| formula | symmetry | method | result |
|---|---|---|---|
| Cs$_{3}$Mg$_{2}$F$_{7}$ | No. 139 | DFT-r2SCAN | ρ$_{calc}$ 4.77 g/cc; energy relative to the most stable decomposition products 31 meV atom⁻¹; atomization energy per atom 4.35 eV per atom |
| LiCo$_{2}$CrO$_{4}$ | No. 1 | r²SCAN+U | enthalpy of formation -1.79 eV per atom |
| NaBa$_{2}$RhO$_{6}$ | No. 44 | DFT-r2SCAN | V/N 14.4 A^3/atom |
| ZrRu$_{6}$P$_{4}$ | No. 187 | DFT-r2SCAN | V/N 13.7 A^3/atom |